crystal, symmetry, system, method, result
Ti2CrN, R-3m, at the lattice parameters of Zr2CrN, optB86b-vdW+SOC, density of states within about 0.2 eV of the Fermi energy 1.167 states/eV per atom; highest spin magnetic moment among all atomic sites 3.811 μ_B; magnitude of the largest atomic orbital magnetic moment 0.023 μ_B
NbW4Mo, C2/m, +3% axial strain in the [010] direction, HISS, density of states within about 0.2 eV of the Fermi energy 0.254 states/eV per atom; strain-induced change in total energy 14.15 meV atom⁻¹; uniaxial tensile stress (negative in compression) 9.948 GPa
CaMgZnAl, F-43m, -, OFR2, density of states within about 0.2 eV of the Fermi energy 0.296 states/eV per atom; Fermi-surface average of v_F 9.442 10⁵ m/s
Co2FeGa, P4/mmm, at the lattice parameters of Co2FeAl, BLYP, density of states within about 0.2 eV of the Fermi energy 0.454 states/eV per atom; Fermi-surface average of v_F 3.673 10⁵ m/s; spin polarization P close to the Fermi level 10.13 %; highest spin magnetic moment among all atomic sites 2.749 μ_B
HfTi4Mn, C2/m, "-3.6% (001) biaxial strain, out-of-plane dimension fixed", DFT (LDA), density of states within about 0.2 eV of the Fermi energy 0.871 states/eV per atom
Ag2Au, Cmcm, on the lattice of Ag2In, DFT-PBEsol, density of states within about 0.2 eV of the Fermi energy 0.299 states/eV per atom; Drude plasma energy ħω_p averaged over directions 7.750 eV; mean ρ_0 × λ over crystal directions 9.777 10⁻¹⁶ Ω m²
Sr4AgAs, P2/m, -, r2SCAN+SOC, density of states within about 0.2 eV of the Fermi energy 0.570 states/eV per atom
TiCr5, C2/m, at the lattice parameters of TiV5, DFT-r2SCAN, density of states within about 0.2 eV of the Fermi energy 0.773 states/eV per atom